DFT results

Q: What does r²SCAN give for defect complex of an oxygen vacancy and an added chlorine atom near the a-SiO2/a-InGaZnO4 heterointerface (1.3 Å into the amorphous InGaZnO4 from interface 1) (remark: one site in one model; a lower structure may be missing; not checked against measurements)?
A: The passivation reaction energy at the midgap Fermi level of amorphous InGaZnO4, chemical potential set by Cl2 molecules (negative if exothermic) is -1.07 eV and the energy of reaction for passivation from HCl with 1/2 H2 given off, Fermi energy at midgap of amorphous InGaZnO4 (negative = exothermic) is -0.10 eV.